Simulation summary

* Mg6MnPt5 (Immm): r²SCAN + SOC manganese orbital moment m_orb for S ∥ a 0.014 μB, Mn orbital magnetic moment (spin quantization axis along b) 0.025 μB
* AgMnF4 (I4_1md): r²SCAN + SOC orbital moment of Mn for c-axis magnetisation -0.005 μB, manganese orbital moment m_orb for S ∥ a -0.015 μB
* MnNi2PdPt (P21/m): r²SCAN + SOC μ_orb of Mn (spins ∥ [1 0 0.42]) 0.023 μB, μ_orb of Pd (spins ∥ [1 0 0.42]) 0.010 μB, μ_orb of Pt (spins ∥ [1 0 0.42]) 0.099 μB, Mn orbital magnetic moment (spin quantization axis along b) 0.022 μB, Pd orbital magnetic moment (spin quantization axis along b) 0.013 μB, Pt orbital magnetic moment (spin quantization axis along b) 0.088 μB
* Fr2LiCrCl6 (P-3m1): r²SCAN + SOC μ_orb of Cr (spins ∥ [−0.02 0.02 1]) -0.017 μB, orbital moment μL of Cr with magnetisation parallel to [110] -0.016 μB